At the HSE06 + one-dimensional multiphonon theory level, a P_Si center in β-Si3N4 [P63/m, no. 176] (net spin 0 μB at charge -1 and 1 μB at charge -2) (remark: it has rearranged away from the named sites; one charge is never the lowest (negative U); such values missed their lab check badly, and real capture can be far faster) shows an electron-capture cross section of the -1 charge state at 300 K, direct multiphonon process of 2.1e-21 cm², an electron-capture cross section of the -1 charge state at 150 K, direct multiphonon process of 9.2e-24 cm², an electron-capture cross section of the -1 charge state at 450 K, direct multiphonon process of 4.6e-20 cm², a direct multiphonon rate coefficient for electron capture at T = 300 K into the defect with initial charge q = -1 of 2.9e-14 cm³/s and an apparent activation energy for thermally activated electron capture, from σn(T) near 300 K, capture at charge -1 of 0.21 eV. According to HISS + one-dimensional multiphonon theory with HSE06 coupling, a Ti_i center in monoclinic HfO2 (net spin 1 μB at charge -1 and 0 μB at charge -2) (remark: such values missed their lab check badly, and real capture can be far faster) has an electron-capture cross section of the -1 charge state at 300 K, direct multiphonon process of 4.6e-18 cm². At the HISS + one-dimensional multiphonon theory with HSE06 coupling level, a F_i center in InGaZnO4 [P2/m, no. 10] (with its cations ordered, net spin 1 μB at charge 0 and 0 μB at charge -1) (remark: one vibration describes it poorly; other routes probably dominate; such values missed their lab check badly, and real capture can be far faster) shows an electron-capture cross section of the 0 charge state at 300 K, direct multiphonon process of 2e-17 cm². According to DD-r2SCAN + one-dimensional multiphonon theory with HSE06 coupling, a Pt_Ga center in GaN (net spin 2 μB at charge +1 and 3 μB at charge 0) (remark: from an extrapolated curve; such values missed their lab check badly, and real capture can be far faster) has a direct nonradiative multiphonon hole capture cross section at T = 300 K, initial charge state 0 of 2.2e-18 cm². According to r2SCAN + one-dimensional multiphonon theory with HSE06 coupling, Ca on Si's site in 4H-SiC [P63mc] (on the quasi-cubic site of Si, net spin 2 μB at charge 0 and 1 μB at charge -1) (remark: the spin is unsure; from an extrapolated curve; other routes probably dominate; such values missed their lab check badly, and real capture can be far faster) has a direct nonradiative multiphonon hole capture cross section at T = 300 K, initial charge state -1 of 2.6e-15 cm². According to HISS + one-dimensional multiphonon theory with HSE06 coupling, a W_i center in zinc-blende Si0.5Ge0.5 (an ordered alloy, net spin 1 μB at charge +1 and 0 μB at charge 0) (remark: from an extrapolated curve; other routes probably dominate; such values missed their lab check badly, and real capture can be far faster) has a direct nonradiative multiphonon hole capture cross section at T = 300 K, initial charge state 0 of 1.6e-19 cm². At the DD-r2SCAN + one-dimensional multiphonon theory with HSE06 coupling level, an Al_Si center in alpha-quartz SiO2 (net spin 1 μB at charge 0 and 0 μB at charge -1) (remark: the carrier changes its orbital on the way; from an extrapolated curve; near or past the s-wave limit, so it only shows fast capture; depends on where the coupling is taken; such values missed their lab check badly, and real capture can be far faster) shows a direct nonradiative multiphonon hole capture cross section at T = 300 K, initial charge state -1 of 1.7e-15 cm². According to HSE06 + one-dimensional multiphonon theory, the As_Si-C_i complex in Si (net spin 1 μB at charge 0 and 0 μB at charge -1) (remark: it has rearranged away from the named sites; other routes probably dominate; such values missed their lab check badly, and real capture can be far faster) has an electron-capture cross section of the 0 charge state at 300 K, direct multiphonon process of 3.6e-16 cm², an electron-capture cross section of the 0 charge state at 150 K, direct multiphonon process of 1.8e-16 cm², an electron-capture cross section of the 0 charge state at 450 K, direct multiphonon process of 6.3e-16 cm², a direct multiphonon rate coefficient for electron capture at T = 300 K into the defect with initial charge q = 0 of 7.5e-09 cm³/s and an apparent activation energy for thermally activated electron capture, from σn(T) near 300 K, capture at charge 0 of 0.04 eV. At the HISS + one-dimensional multiphonon theory with HSE06 coupling level, S on O's site in monoclinic ZrO2 [P21/c] (on the O site with 3 Zr neighbours at a mean 2.09 Å, net spin 0 μB at charge +2 and 1 μB at charge +1) (remark: it has rearranged away from the named sites; a lower electronic state was found; one charge is never the lowest (negative U); other routes probably dominate; such values missed their lab check badly, and real capture can be far faster) shows an electron-capture cross section of the +2 charge state at 300 K, direct multiphonon process of 5.3e-16 cm².